First-principles data

With HSE06, we obtain for BaBi2CuS4 in Cmcm a calculated band gap with spin-orbit coupling of 0.00 eV.
With r2SCAN+U, we obtain for Sr2La3CuFe4O15 in R-3m a density of 6.38 g/cm³.
Calculations on Y2RhPd in P4/mmm with r2SCAN yield a permittivity at 633 nm (ε1) of -5.4 and a permittivity at 633 nm (ε2) of 9.5.
With r2SCAN+rVV10, we obtain for C3H2O4 in P41212 a hole mass (in the ab plane) of 36 m_e and a hole mass (along c) of 7.7 m_e.
With r2SCAN, we obtain for IrZn8Ga2 in C2/m a nearest neighbours (Zn–Zn) of 2.49 Å, a nearest neighbours (Zn–Ga) of 2.55 Å and a nearest neighbours (Ir–Zn) of 2.57 Å.
Calculations on FeCo4Al3 in P4/mmm with r2SCAN yield a shear modulus of 127 GPa, a Young's modulus of 313 GPa, a Poisson ratio of 0.23, a density of 6.79 g/cm³, a hydrostatic bulk modulus of 192 GPa and a universal anisotropy index of 0.38.
Calculations on Lu3Pd2Ga9 in Immm with r2SCAN yield an interband ε2 (3 eV) of 18 and an interband ε2 (5 eV) of 8.5.
With r2SCAN, we obtain for Rh2PtSn4 in R-3m an interband ε2 (3 eV) of 14 and an interband ε2 (5 eV) of 9.0.
With r2SCAN+rVV10, we obtain for C15H9I2N in P-1 a mean electron effective mass of 6.50 m_e.
With r2SCAN, we obtain for ordered YAs0.5P0.5 in P4/mmm a colour CIELAB (L*) of 66, a colour CIELAB (a*) of 2, a colour CIELAB (b*) of 1 and a colour CIELAB (C*) of 2.
Calculations on Zn2P4O12·8H2O in P-1 with r2SCAN yield a mean Bader basin volume (Zn) of 8.7 Å³, a mean Bader basin volume (H) of 1.9 Å³, a mean Bader basin volume (P) of 2.9 Å³ and a mean Bader basin volume (O) of 16.8 Å³.
Calculations on Y2Ag4Zn3 in Fmmm with r2SCAN yield a nearest neighbours (Zn–Zn) of 2.61 Å, a nearest neighbours (Ag–Ag) of 2.73 Å and a nearest neighbours (Y–Ag) of 3.05 Å.
Calculations on RhF4 in Fdd2 with r2SCAN yield a field gradient Vzz (Rh) of -17.6 ×10²¹ V/m² and a field gradient's asymmetry (Rh) of 0.28.
With r2SCAN+U, we obtain for Cs2BaNpF8 in I-4m2 a volume of 20.3 Å³/atom.
With r2SCAN, we obtain for Na3Mg2OsO6 in C2/m an electron mass (at 2° from a) of 2.2 m_e, an electron mass (along b) of 26 m_e and an electron mass (at 2° from the normal to the ab plane) of 32 m_e.
With r2SCAN, we obtain for YRuSi2 in Pnma a field gradient Vzz (Y) of -2.02 ×10²¹ V/m², a field gradient's asymmetry (Y) of 0.39, a field gradient Vzz (Ru) of 3.26 ×10²¹ V/m², a field gradient's asymmetry (Ru) of 0.86, a quadrupole coupling size (Ru) of 36.3 MHz and a highest NQR line (Ru) of 9.83 MHz.